Calculated properties

With EAM (force field), we obtain for tetragonal Fe3Al (space group I4/mmm) ((001)-plane biaxial strain: -1%) an elastic strain energy of 1.685 meV per atom and a mean in-plane stress σ_∥ (positive = tensile) of -2.179 GPa.
With DFT-r2SCAN, we obtain for K2AgCl (space group Cmcm) (+2.25% shear strain between [001] and [100]) an elastic strain energy of 0.654 meV per atom and a shear stress τ of 0.273 GPa.
With GFN1-xTB (tight binding), we obtain for orthorhombic HfTi3C2N2 (space group Pmmm) ((001)-plane biaxial strain: -0.5%) an elastic strain energy of 0.478 meV per atom and a mean in-plane stress σ_∥ (positive = tensile) of -2.139 GPa.
With CHGNet 0.3.0 (machine-learned potential), we obtain for tetragonal Fe6GaTl (space group P4/mmm) ((001)-plane biaxial strain: -1.5%) (remark: doubtful: it relaxed to a cell whose proportions differ from the given one's by over 8%) an elastic strain energy of 1.039 meV per atom and a mean in-plane stress σ_∥ (positive = tensile) of -0.859 GPa.
Calculations on tetragonal TaW4Cr4 (space group I4/mmm) ((001)-plane biaxial strain: -2%) with DFT-r2SCAN (remark: doubtful) yield an elastic strain energy of 18.92 meV per atom.
Calculations on trigonal Pt2Al3 (space group P-3m1) (under uniaxial strain of -2.4% in the [0001] direction) with rMS-RPBEl (remark: doubtful) yield an elastic strain energy of 8.441 meV per atom.
Calculations on vacancy-ordered double perovskite Cs2PtCl6 (space group Fm-3m) (+1.6% uniaxial strain along [110]) with PET-MAD-S 1.6 (machine-learned potential) yield an elastic strain energy of 0.376 meV per atom and a uniaxial stress (tension positive) of 0.248 GPa.
With PET-OMat-S (machine-learned potential), we obtain for tetragonal GdCdAsO (space group P4/nmm) ((001)-plane biaxial strain: -0.8%) an elastic strain energy of 1.035 meV per atom and a mean in-plane stress σ_∥ (positive = tensile) of -1.113 GPa.